Compound & Space group & Theory & Result \\
\hline
MoO3 (molybdenum trioxide) & No. 26 & r2SCAN+rVV10 & lowest optical vibration 17 cm⁻¹; highest vibration at Γ, with the longitudinal shift 1022 cm⁻¹ \\
Li2TeCl6 & No. 162 & r2SCAN+rVV10 & lowest optical vibration 80 cm⁻¹; lowest polar vibration 113 cm⁻¹; width of negative permittivity between 30 and 330 cm⁻¹ 6 cm⁻¹ \\
CuBi2CsS4 & No. 36 & r2SCAN+rVV10 & lowest optical vibration 23 cm⁻¹; highest vibration at Γ, with the longitudinal shift 309 cm⁻¹; frequency of Cs in step with its own copies 68 cm⁻¹ \\
CsCu2I3 & Cmcm & r2SCAN+rVV10 & lowest optical vibration -34 cm⁻¹; highest vibration at Γ, with the longitudinal shift 157 cm⁻¹ \\
Mo2O6·H2O & Cmc21 & r2SCAN+rVV10 & lowest optical vibration 27 cm⁻¹; highest vibration at Γ, with the longitudinal shift 3547 cm⁻¹ \\
InCaCl3 & No. 148 & r2SCAN+rVV10 & lowest optical vibration 43 cm⁻¹; top vibration frequency 303 cm⁻¹ \\
NbOI2 (niobium oxide diiodide) & No. 2 & r2SCAN+rVV10 & lowest optical vibration 54 cm⁻¹; highest vibration at Γ, with the longitudinal shift 732 cm⁻¹ \\
Tl2PdAs2Se6 & P-3 & r2SCAN+rVV10 & lowest optical vibration 33 cm⁻¹; highest vibration at Γ, with the longitudinal shift 273 cm⁻¹ \\
K3ScCl6 & P21/c & r2SCAN+rVV10 & lowest optical vibration -21 cm⁻¹; highest vibration at Γ, with the longitudinal shift 366 cm⁻¹ \\
dolomite-type barium titanium borate & - & r2SCAN+rVV10 & lowest optical vibration 90 cm⁻¹; highest vibration at Γ, with the longitudinal shift 1411 cm⁻¹; total width of the hyperbolic ranges 429 cm⁻¹ \\
KNb(BO3)2 & R-3c & r2SCAN+rVV10 & lowest optical vibration 46 cm⁻¹; highest vibration at Γ, with the longitudinal shift 1436 cm⁻¹; total width of the hyperbolic ranges 459 cm⁻¹; lowest polar vibration 126 cm⁻¹ \\
HfPdTe2 & No. 156 & r2SCAN+rVV10 & lowest optical vibration 78 cm⁻¹; highest vibration at Γ, with the longitudinal shift 201 cm⁻¹ \\